Calculated properties

* Fe₃CoGa (space group R3̄m), (101̄4) face: DFT (r2SCAN) specific surface energy 2.4 J/m2
* Sm₂BiO₂ (space group I4/mmm), (001) face: r2SCAN+rVV10 specific surface energy 1.2 J/m2